{"compound": "Co6NiP4", "space_group": "P-6m2, no. 187", "method": "r²SCAN", "mean Bader atomic volume of cobalt [Å^3]": 9.5, "mean Bader atomic volume of nickel [Å^3]": 10.8, "mean Bader atomic volume of phosphorus [Å^3]": 12.5}
{"compound": "BaMg3Sn3", "space_group": "P2_1/m, no. 11", "method": "r²SCAN", "mean Bader atomic volume of barium [Å^3]": 30.8, "mean Bader atomic volume of magnesium [Å^3]": 9.1, "mean Bader atomic volume of tin [Å^3]": 50.3}
{"compound": "GdNiSn", "space_group": "Pnma, no. 62", "method": "r²SCAN", "mean Bader atomic volume of gadolinium [Å^3]": 18.3, "mean Bader atomic volume of nickel [Å^3]": 18.3, "mean Bader atomic volume of tin [Å^3]": 25.4}
{"compound": "TlVO2(SO4)·3H2O", "space_group": "P21", "method": "r²SCAN", "mean Bader atomic volume of thallium [Å^3]": 28.6, "mean Bader atomic volume of vanadium [Å^3]": 6.7, "mean Bader atomic volume of hydrogen [Å^3]": 1.8, "mean Bader atomic volume of sulfur [Å^3]": 3.5, "mean Bader atomic volume of oxygen [Å^3]": 15.8}
{"compound": "VW2Ru9", "space_group": "P4/mmm, no. 123", "method": "r²SCAN", "mean Bader atomic volume of vanadium [Å^3]": 9.2, "mean Bader atomic volume of tungsten [Å^3]": 13.1, "mean Bader atomic volume of ruthenium [Å^3]": 14.6}
{"compound": "LaMg4Zn", "space_group": "P-62m, no. 189", "method": "r²SCAN", "mean Bader atomic volume of lanthanum [Å^3]": 28.8, "mean Bader atomic volume of magnesium [Å^3]": 18.1, "mean Bader atomic volume of zinc [Å^3]": 42.3}
{"compound": "Ta3W", "space_group": "P4/mmm, no. 123", "method": "r²SCAN", "mean Bader atomic volume of tantalum [Å^3]": 16.5, "mean Bader atomic volume of tungsten [Å^3]": 20.1}
{"compound": "Mn2As3", "space_group": "C2/m", "method": "r²SCAN", "mean Bader atomic volume of manganese [Å^3]": 11.4, "mean Bader atomic volume of arsenic [Å^3]": 23.1}
{"compound": "AcMnGeO5", "space_group": "C2/c, no. 15", "method": "r2SCAN+U", "mean Bader atomic volume of manganese [Å^3]": 8.4, "mean Bader atomic volume of actinium [Å^3]": 20.7, "mean Bader atomic volume of germanium [Å^3]": 7.9, "mean Bader atomic volume of oxygen [Å^3]": 13.9}
{"compound": "BaScIn", "space_group": "P4/nmm, no. 129", "method": "r²SCAN", "mean Bader atomic volume of barium [Å^3]": 34.5, "mean Bader atomic volume of scandium [Å^3]": 15.8, "mean Bader atomic volume of indium [Å^3]": 55.0}
{"compound": "Cs2Bi2PaTe6", "space_group": "C2/m", "method": "r2SCAN+rVV10", "mean Bader atomic volume of cesium [Å^3]": 41.0, "mean Bader atomic volume of bismuth [Å^3]": 26.5, "mean Bader atomic volume of protactinium [Å^3]": 23.7, "mean Bader atomic volume of tellurium [Å^3]": 48.3}
{"compound": "MgCd3Br8", "space_group": "R-3m, no. 166", "method": "r2SCAN+rVV10", "mean Bader atomic volume of magnesium [Å^3]": 6.0, "mean Bader atomic volume of cadmium [Å^3]": 16.8, "mean Bader atomic volume of bromine [Å^3]": 35.2}
{"compound": "CdSn2F6", "space_group": "P-1, no. 2", "method": "r2SCAN+rVV10", "mean Bader atomic volume of cadmium [Å^3]": 13.4, "mean Bader atomic volume of tin [Å^3]": 23.6, "mean Bader atomic volume of fluorine [Å^3]": 13.5}
{"compound": "ZnZr4S8", "space_group": "R-3m, no. 166", "method": "r²SCAN", "mean Bader atomic volume of zinc [Å^3]": 12.0, "mean Bader atomic volume of zirconium [Å^3]": 12.7, "mean Bader atomic volume of sulfur [Å^3]": 27.4}
{"compound": "Cs3RbCd2H8", "space_group": "P-3m1", "method": "r²SCAN", "mean Bader atomic volume of cesium [Å^3]": 42.2, "mean Bader atomic volume of rubidium [Å^3]": 28.4, "mean Bader atomic volume of cadmium [Å^3]": 26.5, "mean Bader atomic volume of hydrogen [Å^3]": 15.3}
{"compound": "Cu4AuGa", "space_group": "Pmmn", "method": "r²SCAN", "mean Bader atomic volume of copper [Å^3]": 11.8, "mean Bader atomic volume of gold [Å^3]": 18.5, "mean Bader atomic volume of gallium [Å^3]": 12.6}
{"compound": "Ta5Nb6Rh", "space_group": "Cmmm, no. 65", "method": "r²SCAN", "mean Bader atomic volume of tantalum [Å^3]": 18.3, "mean Bader atomic volume of niobium [Å^3]": 16.5, "mean Bader atomic volume of rhodium [Å^3]": 20.6}
{"compound": "KTlW2O8", "space_group": "C2/c, no. 15", "method": "r²SCAN", "mean Bader atomic volume of potassium [Å^3]": 18.5, "mean Bader atomic volume of thallium [Å^3]": 15.1, "mean Bader atomic volume of tungsten [Å^3]": 9.1, "mean Bader atomic volume of oxygen [Å^3]": 13.4}
{"compound": "La2Ir3Si5", "space_group": "Ibam, no. 72", "method": "r²SCAN", "mean Bader atomic volume of lanthanum [Å^3]": 19.4, "mean Bader atomic volume of iridium [Å^3]": 22.8, "mean Bader atomic volume of silicon [Å^3]": 13.7}
{"compound": "Cu2ZnAsS4", "space_group": "I-42m, no. 121", "method": "r²SCAN", "mean Bader atomic volume of copper [Å^3]": 13.6, "mean Bader atomic volume of zinc [Å^3]": 13.2, "mean Bader atomic volume of arsenic [Å^3]": 18.3, "mean Bader atomic volume of sulfur [Å^3]": 23.9}
{"compound": "CsRbGa2I8", "space_group": "R-3, no. 148", "method": "r2SCAN+rVV10", "mean Bader atomic volume of cesium [Å^3]": 42.7, "mean Bader atomic volume of rubidium [Å^3]": 31.4, "mean Bader atomic volume of gallium [Å^3]": 15.3, "mean Bader atomic volume of iodine [Å^3]": 54.4}
{"compound": "Cu2InSeS2", "space_group": "Cc, no. 9", "method": "r²SCAN", "mean Bader atomic volume of copper [Å^3]": 14.0, "mean Bader atomic volume of indium [Å^3]": 19.1, "mean Bader atomic volume of selenium [Å^3]": 27.9, "mean Bader atomic volume of sulfur [Å^3]": 25.0}
{"compound": "VCrB3", "space_group": "Cmcm, no. 63", "method": "r²SCAN", "mean Bader atomic volume of vanadium [Å^3]": 7.9, "mean Bader atomic volume of chromium [Å^3]": 8.9, "mean Bader atomic volume of boron [Å^3]": 7.8}
{"compound": "BiCrBO5", "space_group": "C2/c, no. 15", "method": "r2SCAN+U", "mean Bader atomic volume of bismuth [Å^3]": 15.9, "mean Bader atomic volume of chromium [Å^3]": 6.9, "mean Bader atomic volume of boron [Å^3]": 1.3, "mean Bader atomic volume of oxygen [Å^3]": 11.7}
{"compound": "LaVO2(IO3)4·H2O", "space_group": "P21", "method": "r²SCAN", "mean Bader atomic volume of lanthanum [Å^3]": 17.7, "mean Bader atomic volume of vanadium [Å^3]": 6.6, "mean Bader atomic volume of hydrogen [Å^3]": 1.8, "mean Bader atomic volume of iodine [Å^3]": 16.9, "mean Bader atomic volume of oxygen [Å^3]": 15.2}
{"compound": "Sr2Bi2Ti2OF2", "space_group": "I4/mmm, no. 139", "method": "r²SCAN", "mean Bader atomic volume of strontium [Å^3]": 18.0, "mean Bader atomic volume of bismuth [Å^3]": 41.4, "mean Bader atomic volume of titanium [Å^3]": 11.3, "mean Bader atomic volume of oxygen [Å^3]": 13.3, "mean Bader atomic volume of fluorine [Å^3]": 14.5}
{"compound": "Ti5Sb8", "space_group": "I4_122, no. 98", "method": "r²SCAN", "mean Bader atomic volume of titanium [Å^3]": 11.7, "mean Bader atomic volume of antimony [Å^3]": 27.6}
{"compound": "FeSc2S4", "space_group": "Fd-3m", "method": "r²SCAN", "mean Bader atomic volume of iron [Å^3]": 13.8, "mean Bader atomic volume of scandium [Å^3]": 10.0, "mean Bader atomic volume of sulfur [Å^3]": 27.7}
{"compound": "Nb2FeRh9", "space_group": "P4/mmm", "method": "r²SCAN", "mean Bader atomic volume of niobium [Å^3]": 11.8, "mean Bader atomic volume of iron [Å^3]": 10.2, "mean Bader atomic volume of rhodium [Å^3]": 15.1}
{"compound": "ScCl5", "space_group": "P2/m", "method": "r2SCAN+rVV10", "mean Bader atomic volume of scandium [Å^3]": 9.6, "mean Bader atomic volume of chlorine [Å^3]": 29.3}
{"compound": "CuCoHfS4", "space_group": "Imma", "method": "r²SCAN", "mean Bader atomic volume of copper [Å^3]": 13.8, "mean Bader atomic volume of cobalt [Å^3]": 9.8, "mean Bader atomic volume of hafnium [Å^3]": 11.9, "mean Bader atomic volume of sulfur [Å^3]": 22.1}
{"compound": "Ag6RhBr12", "space_group": "R-3", "method": "r2SCAN+rVV10", "mean Bader atomic volume of silver [Å^3]": 19.7, "mean Bader atomic volume of rhodium [Å^3]": 14.4, "mean Bader atomic volume of bromine [Å^3]": 30.4}